First-principles data

* cubic Ba₂PdInO₆ (space group Fm-3m, cubic): r2SCAN meta-GGA mean Pd spin magnetic moment including the spin polarization it induces 1 μB
* MgZnMnF6 (space group P-31c): r²SCAN+U mean Mn spin magnetic moment including the spin polarization it induces 5 μB
* La2CoZnN (space group P4/mmm): r2SCAN meta-GGA mean Co spin magnetic moment including the spin polarization it induces 1.6 μB
* Ba3FeSn2O9 (space group P-3m1): r2SCAN meta-GGA mean Fe spin magnetic moment including the spin polarization it induces 3.98 μB